* CdZnSeTe [No. 160], phosphorus incorporated on the selenium sublattice (PSe), 25% P: HSE06 hybrid DFT theoretical maximum gap around the Fermi energy 0.974 eV, theoretical electronic gap between occupied and empty levels 0.000 eV
* CsLiMgS2 [No. 12]: evGW0@r²SCAN theoretical maximum gap around the Fermi energy 4.999 eV, theoretical electronic gap between occupied and empty levels 4.999 eV